Simulation summary

CoAs2 [P21/c], C on As's site, site 4e at 0.16 0.13 0.83, in the growth that favours it most
functional: r2SCAN with HSE06 band edges
ΔH_f (E_F = E_VBM + E_g/2): 3.46 eV

Se4 Tl3 V1 [I4̄3m], lead incorporated on the thallium sublattice
functional: r2SCAN+rVV10 with HSE06 band edges
spectral width of the emission at T = 300 K (h⁺ capture, initial q = 0): 0.25 eV

zinc-blende GaP [F-43m], Se on P's site
functional: HSE
remark: shallow levels aren't counted
most favorable charge state for all E_F from VBM to CBM: 1 e

O8 Sc1 Te2 V1 [P2₁/c]
functional: r2SCAN+rVV10
convex hull distance ΔE_hull: 0.0 meV per atom
cohesive energy: 5.24 eV atom⁻¹
D_calc: 4.87 g/cm3
formation enthalpy with spin-orbit coupling: -2.149 eV atom⁻¹
measured: density = 4.742 g/cm³ (calculated from unit cell)

Ag1 Ca1 Sb1 Te3 [P2₁/m], tellurium self-interstitial
functional: r2SCAN+rVV10 with HSE06 band edges
unpaired-spin count for q = +2: 0.00
unpaired-spin count for q = +1: 1
unpaired-spin count for q = 0: 0.00
unpaired-spin count for q = -2: 0.00

α-CaF₂
functional: r²SCAN
convex hull distance ΔE_hull: 0.0 meV per atom
cohesive energy: 5.53 eV atom⁻¹
D_calc: 3.22 g/cm3
measured: cohesive energy = 374 kcal/mol, density = 3.2 g/cm³ (fluorite)

Heusler ScCu2In [Fm-3m]
functional: r²SCAN
Cu–In nearest-neighbor distance: 2.75 Å
Sc–Cu nearest-neighbor distance: 2.75 Å

Co4 Fe1 Mn3 [P4/mmm], (100) surface plane, Mn₃Fe-terminated, with 4 Co beneath
functional: r²SCAN
WF: 3.85 eV

Cr0.5Mn0.5B4 [Pnnm], random alloy
functional: r²SCAN
average Cr–B bond length: 2.16 Å
average Mn–B bond length: 2.15 Å

Au1 Eu2 Ge3 [Fmmm], (001) surface plane, terminated by half a plane of Eu, with 2 Ge beneath
functional: r²SCAN
WF: 2.71 eV

As1 P1 Sn1 Zn1 [I2₁2₁2₁], hydrogen in an interstitial position
functional: r2SCAN with HSE06 band edges
(-/+) charge transition level above the VBM: 0.98 eV
(-/+) charge transition level below the CBM: 0.16 eV

alpha-SrSiO₃ [C2/c], lithium incorporated on the strontium sublattice, site 8f at 0.09 0.24 0.5
functional: r2SCAN with HSE06 band edges
remark: further charges may be stable
(-/0) charge transition level above the VBM: 1.91 eV
(-/0) charge transition level below the CBM: 4.51 eV

argutite (GeO₂), pair made of antimony incorporated on the germanium sublattice and a vacant germanium site
functional: HSE
remark: the host may rearrange around Sb_Ge–v_Ge(0)
metastable (-/0) charge transition level above the VBM: 1.58 eV
metastable (-/0) charge transition level below the CBM: 2.16 eV

GdNiₓFe₁₋ₓO₃ (x = 0.25) [Pnma], random solid solution
functional: HSE
calculated band gap: 1.35 eV

CuAlTe2 [I-42d], Si on Al's site
functional: DD-RSH-CAM
(0/+) charge transition level above the VBM: 1.44 eV
(0/+) charge transition level below the CBM: 1.14 eV
(-/0) charge transition level above the VBM: 1.56 eV
(-/0) charge transition level below the CBM: 1.02 eV

Ag1 Ba1 S3 Sc1 [Pnma], zirconium incorporated on the scandium sublattice, in the growth that favours it most
functional: r2SCAN with HSE06 band edges
remark: further charges may be stable
formation energy (charge +1, Fermi level at VBM): -0.53 eV
formation energy (charge 0, Fermi level at VBM): 0.93 eV
formation energy (charge -1, Fermi level at VBM): 3.32 eV

YP5O14 [C2/c], (11-1) surface, ending in O over half a plane of O, 2 O and PO, from the bulk band edges
functional: HSE
ionization potential (IP): 10.42 eV

S5 Th2 [Pbcn], phosphorus incorporated on the sulfur sublattice, site 8d at 0.1 0.4 0.15, in the growth that favours it most
functional: r2SCAN with HSE06 band edges
formation energy (charge +3, Fermi level at VBM): 1.01 eV
formation energy (charge +2, Fermi level at VBM): 1.58 eV
formation energy (charge 0, Fermi level at VBM): 2.44 eV
formation energy (charge -1, Fermi level at VBM): 2.97 eV

O12 P4 Rb1 Tm1 [P2₁/c], nitrogen incorporated on the oxygen sublattice, site 4e at 0.27 0.05 0.6
functional: r2SCAN with HSE06 band edges
remark: further charges may be stable
luminescence band width at 300 K for capture of an electron by the defect with charge 0: 0.86 eV

antiperovskite Mn3RhN [Pm-3m], Mn and Rh on each other's sites, charge: 0
functional: r²SCAN
energy cost of swapping two nearby atoms: 1.65 eV

Cu1 Gd2 O4 [Cmce], (100) surface plane, terminated by half a plane of CuO₂, with Gd beneath, from the bulk band edges
functional: r²SCAN
ionization potential (IP): 6.05 eV

Ge5TeSe4 [C2/m], (31-2) surface, ending in Ge5TeSe4 over Ge5TeSe4, from the bulk band edges
functional: HSE
ionization potential (IP): 4.02 eV

C4 Hf8 N1 [R3̄m], (011̄2) surface plane, Hf₄C₂-terminated, with Hf₄C₂N beneath
functional: r²SCAN
WF: 3.64 eV

Li5ReO6 [C2/m], Mg on Li's site, site 4g at 0 0.32 0
functional: r2SCAN with HSE06 band edges
remark: further charges may be stable; Its formation energy is below zero at every Fermi level, so either the crystal takes up this defect in bulk, or a competing phase that would limit it isn't listed
(0/+) charge transition level above the VBM: 2.68 eV
(0/+) charge transition level below the CBM: 0.92 eV

In2 S4 Sr1 [Fddd], sulfur self-interstitial, in the growth that favours it most
functional: r2SCAN+rVV10 with HSE06 band edges
formation energy (charge -2, Fermi level at VBM): 5.01 eV

FeCr2Se4 [C2/m], (110) surface, ending in Se over Cr, from the bulk band edges
functional: r²SCAN
ionization potential (IP): 5.42 eV

Cs3IO5 [Cmcm], O vacancy, site 8g at 0.19 0.75 0.25
functional: HSE
remark: further charges may be stable
(+/2+) charge transition level above the VBM: 0.54 eV
(+/2+) charge transition level below the CBM: 3.44 eV
(0/+) charge transition level above the VBM: 1.54 eV
(0/+) charge transition level below the CBM: 2.44 eV

P3 Sr1 [C2/m], (100) surface plane, P-terminated, with 2 P beneath
functional: r²SCAN
specific surface energy: 0.71 J/m²

ScAlN2 [Pmc21], Al on N's site, site 2a at 0 0.18 0.56, in the growth that favours it most
functional: r2SCAN with HSE06 band edges
remark: further charges may be stable
formation energy (charge +4, Fermi level at VBM): -5.01 eV
formation energy (charge +3, Fermi level at VBM): -3.33 eV
formation energy (charge +2, Fermi level at VBM): -0.95 eV
formation energy (charge +1, Fermi level at VBM): 2.16 eV
formation energy (charge 0, Fermi level at VBM): 4.96 eV
formation energy (charge -1, Fermi level at VBM): 8.13 eV

Ni4 Sb4 Ti3 [I4̄2m], (001) surface plane, terminated by half a plane of Ni, with Sb beneath and, on the other side, terminated by half a plane of Ni, with TiSb₂ beneath
functional: r²SCAN
mean specific surface energy: 1.74 J/m²
mean direction-averaged surface stress (tensile positive): 0.9 N/m

monoclinic wolframite-type CuWO4 [P2/c], neutral O vacancy, site 4g at 0.25 0.11 0.87, O-rich
functional: r²SCAN
E_form: 3.11 eV

tetragonal AgGaS₂, sulfur self-interstitial
functional: DD-RSH-CAM
luminescence band width at 300 K for capture of an electron by the defect with charge +1: 0.37 eV